## ScInLa<sub>2</sub>Se<sub>6</sub> (space group Pm, #6)
SCAN results
remark: doubtful: it includes the strain energy of another functional's geometry
alloy formation enthalpy from the P21/m parent compounds ScLaSe<sub>3</sub> and InLaSe<sub>3</sub>: 24.95 meV/atom